Al2O3/In0.5Ga0.5As(110) interface, Al atom (bonded to 4 O at 1.69 to 1.90 Å; 6.0 Å into the amorphous Al2O3 from the interface) in a stack; HSE06 (remark: one small model of the interface; the alloy is an ordered stand-in); ground-state IAO charge of Al: 1.34 e